Computed values

* (10-14)-oriented calcite-type gallium borate surface, on: cation: DFT (r2SCAN) adsorption energy for H2O bound to a cationic metal or metalloid centre -1.25 eV, adsorption energy for NH3 bound to a cationic metal or metalloid centre -1.51 eV, ΔΔE_ads(H2O − NH3) at a metal/metalloid ion site 0.27 eV
* Ag2Ni3O6 in C2/m, (100) surface, on: cation: r2SCAN+U adsorption energy for H2O bound to a cationic metal or metalloid centre -0.82 eV, adsorption energy for NH3 bound to a cationic metal or metalloid centre -0.79 eV, ΔΔE_ads(H2O − NH3) at a metal/metalloid ion site -0.04 eV
* (11-20)-oriented Li2ZnMo2O8 surface in R3, on: cation: r2SCAN+U adsorption energy for H2O bound to a cationic metal or metalloid centre -1.66 eV, adsorption energy for NH3 bound to a cationic metal or metalloid centre -2.16 eV, ΔΔE_ads(H2O − NH3) at a metal/metalloid ion site 0.50 eV
* (001)-oriented ramsdellite titanium dioxide surface, on: cation: r2SCAN+U adsorption energy for H2O bound to a cationic metal or metalloid centre -0.93 eV, adsorption energy for NH3 bound to a cationic metal or metalloid centre -1.13 eV, ΔΔE_ads(H2O − NH3) at a metal/metalloid ion site 0.20 eV
* HfTiO4 (hafnium titanate) in P21212, (012) facet: DFT (r2SCAN) (remark: with the H2O split) adsorption energy for H2O bound to a cationic metal or metalloid centre -1.53 eV, ΔΔE_ads(CO − H2O) at a metal/metalloid ion site 0.91 eV
* (010)-oriented Tl2Cr3O12 surface in C2/c: r2SCAN+U adsorption energy for H2O bound to a cationic metal or metalloid centre -1.23 eV, adsorption energy for NH3 bound to a cationic metal or metalloid centre -1.72 eV, ΔΔE_ads(H2O − NH3) at a metal/metalloid ion site 0.49 eV
* VO2 (vanadium dioxide) in C2/c, (11-2) facet, on: cation: r2SCAN+U adsorption energy for H2O bound to a cationic metal or metalloid centre -1.01 eV, adsorption energy for NH3 bound to a cationic metal or metalloid centre -1.35 eV, ΔΔE_ads(H2O − NH3) at a metal/metalloid ion site 0.35 eV
* Nb2O5 (niobium(V) oxide) in C2/c, (101) facet, on: cation: DFT (r2SCAN) adsorption energy for H2O bound to a cationic metal or metalloid centre -0.99 eV, adsorption energy for NH3 bound to a cationic metal or metalloid centre -1.32 eV, ΔΔE_ads(H2O − NH3) at a metal/metalloid ion site 0.33 eV
* Cu2NiO4 in C2/c, (010) surface: r2SCAN+U adsorption energy for H2O bound to a cationic metal or metalloid centre -0.45 eV, adsorption energy for NH3 bound to a cationic metal or metalloid centre -0.63 eV, ΔΔE_ads(H2O − NH3) at a metal/metalloid ion site 0.18 eV
* (001)-oriented HgMnTe3O12 surface in P2, on: cation: r2SCAN+U adsorption energy for H2O bound to a cationic metal or metalloid centre -1.07 eV, adsorption energy for NH3 bound to a cationic metal or metalloid centre -1.86 eV, ΔΔE_ads(H2O − NH3) at a metal/metalloid ion site 0.79 eV
* (100)-oriented AgFeW2O8 surface in P2/c, on: cation: r2SCAN+U adsorption energy for H2O bound to a cationic metal or metalloid centre -0.82 eV, adsorption energy for NH3 bound to a cationic metal or metalloid centre -1.08 eV, ΔΔE_ads(H2O − NH3) at a metal/metalloid ion site 0.26 eV
* TiSiO4 in I41/amd, (100) surface, on: cation: r2SCAN+U adsorption energy for H2O bound to a cationic metal or metalloid centre -0.91 eV, adsorption energy for NH3 bound to a cationic metal or metalloid centre -1.11 eV, ΔΔE_ads(H2O − NH3) at a metal/metalloid ion site 0.20 eV
* (100)-oriented Cr2IrNb3O12 surface in I41md, on: cation: r2SCAN+U (remark: with the H2O split) adsorption energy for H2O bound to a cationic metal or metalloid centre -1.99 eV, ΔΔE_ads(H2O − NH3) at a metal/metalloid ion site 0.63 eV